Computed values

Formula; Space group; System; Method; Cell length a [Å]; Unit-cell edge length b [Å]; Length of lattice vector c [Å]; Density [g/cm³]; Average nearest-neighbor distance [Å]; Minimum first-shell distance around Se [Å]
Cu2WS2Se2; Fmm2; +0.8% uniaxial strain along [010]; PBE+D3(BJ); 7.598; 7.877; 10.16; 5.822; 2.297; 2.373